Computed values

- Nb$_{2}$MoAl (Pm$\bar{3}$m, #221): HSE06 (remark: doubtful: it includes the strain energy of another functional's geometry) energy per atom referenced to the Fm$\bar{3}$m atomic arrangement -52.45 meV atom⁻¹
- TiMoCo$_{6}$ (P4/mmm, #123), P4/mmm order with 33% unlike pairs: GAM (remark: doubtful: it includes the strain energy of another functional's geometry) energy per atom referenced to the Fm$\bar{3}$m atomic arrangement -1.627 meV atom⁻¹
- RbK2P (Pm-3m): LDA (remark: doubtful: it includes the strain energy of another functional's geometry) energy per atom referenced to the Fm$\bar{3}$m atomic arrangement 207.9 meV atom⁻¹
- ordered Sr$_{3}$Al$_{0.5}$Ga$_{0.5}$O (P4/mmm, #123), P4/mmm order with 67% unlike pairs: PET-OMat-S (machine-learned potential) energy per atom referenced to the Fm$\bar{3}$m atomic arrangement 0.027 meV atom⁻¹
- GdAg$_{2}$In (P4/mmm, #123), P4/mmm order with 67% unlike pairs: r2SCAN (remark: doubtful: it includes the strain energy of another functional's geometry) energy per atom referenced to the Fm$\bar{3}$m atomic arrangement 161.0 meV atom⁻¹
- Ba$_{2}$ZrGeO$_{6}$ (P4/mmm, #123), P4/mmm order with 67% unlike pairs: r2SCAN energy per atom referenced to the Fm$\bar{3}$m atomic arrangement 31.26 meV atom⁻¹
- NiTaF$_{6}$ (P4/mmm, #123), P4/mmm order with 33% unlike pairs: MACE-MPA-0 (machine-learned potential) energy per atom referenced to the Fm$\bar{3}$m atomic arrangement 237.3 meV atom⁻¹
- AgSbH$_{6}$ (P4/mmm, #123), P4/mmm order with 33% unlike pairs: RPA@r²SCAN energy per atom referenced to the Fm$\bar{3}$m atomic arrangement 83.98 meV atom⁻¹